First-principles data

- gaseous ZnCl(OiPr), name: chloro(isopropoxo)zinc: binary-encounter-Bethe (BEB) theory on G0W0 levels//ωB97X-D3(BJ) (remark: this method missed its lab check) maximum total electron-impact ionization cross section 16.2 Å²